| formula | symmetry | case | method | remark | m_e* [m_e] |
|---|---|---|---|---|---|
| Rb2Hg3Ti2S8 | P-1 | - | AM05 | - | 1.97 |
| C7H6N2 | P21 | - | GLLB-SC | - | 3.38 |
| K2PdS2 | Cmc21 | - | revTPSS | - | 0.78 |
| rhombohedral BiFeO3 | R3c | - | PBEsol | - | 3.88 |
| BaHOBr | P63mc | - | r2SCAN | - | 0.38 |
| C27H22N2O | P-1 | at 2 GPa | TASK | - | 2.51 |
| Pb2SnHf3O9 | P4/mmm | - | PBEsol | doubtful | 0.26 |
| HfS3 | P21/m | -3% uniaxial strain along [100] | LDA | - | 0.59 |
| InNbO4 | P2/c | -2% biaxial strain in the (001) plane | r2SCAN | doubtful | 1.29 |
| KSbCl4 | C2/m | - | PBEsol+D3 | doubtful: it relaxed to a cell whose proportions differ from the given one's by over 8% | 0.71 |
| C20H14N2 | P-1 | - | LDA | - | 3.50 |
| AlSn2TaO6 | Fm-3m | on the lattice of ScSn2TaO6 | r2SCAN | - | 0.28 |
| C6Br6 | P21/c | -0.75% biaxial strain in the (100) plane | rVV10 | - | 0.55 |
| C6H8O4 | P1 | at 3 GPa | LDA | doubtful: the cell's symmetry or starting geometry may have kept it from a lower structure | 2.40 |
| La2YScO6 | P-6m2 | - | r2SCAN | - | 0.56 |
| Na2CN2 | C2/m | -1% biaxial strain in the (001) plane | r2SCAN | - | 0.67 |
| Pb3Cd2S5 | I4/mmm | - | HISS+SOC | - | 0.21 |
| SnSeO | P31 | -1% biaxial strain in the (0001) plane | r2SCAN | - | 0.28 |
| Na2LiAg3C6 | R32 | - | BEEF-vdW | - | 0.47 |
| AsTaO4 | P-4m2 | - | PBEsol | - | 0.47 |
| H2InCl5 | P1 | on the lattice of H2GaCl5 | GAM | - | 0.76 |
| C14H8S6 | P21/c | at 2 GPa | r2SCAN+D3(BJ) | - | 1.84 |
| SnO | Cmce | at 6 GPa | mBEEF | - | 0.24 |
| C4Cl3CoO4Ge | R3 | - | r2SCAN+D3(BJ) | - | 2.62 |
| Sr2GaNbO6 | I4/m | - | WC | doubtful | 1.35 |
| ordered Ga0.5Al0.5As | R3m | - | optB88-vdW | - | 0.07 |
| C8H7PO2 | P21 | - | rVV10 | doubtful | 4.27 |
| C4H12Cl2PtS2 | P21/c | - | rVV10 | - | 1.21 |
| MgGeO3 | P21/m | -1.5% uniaxial strain along [010] | LMBJ | - | 0.53 |
| Se | C2/c | +1% biaxial strain in the (001) plane | r2SCAN+D3(BJ) | - | 0.78 |
| ordered Ga0.5Al0.5Se | P-6m2 | - | r2SCAN+D3(BJ) | - | 0.57 |
| Ga6S2OSe6 | Imm2 | - | PBEsol | - | 0.17 |